Calculated properties

According to r2SCANh, Mo2O3 (R-3c) has a net spin moment of 0.00 Bohr magnetons per atom.
At the r2SCAN+rVV10 level, Ge₂Te (#156) (remark: the magnetic order is undecided) shows a net spin moment of 0.01 Bohr magnetons per atom.
At the HSE06 level, GeIrO₄ (#14) shows a net spin moment of 0.00 Bohr magnetons per atom.
According to r²SCAN, Fe₃Se₂S (#59) has a net spin moment of 0.00 Bohr magnetons per atom.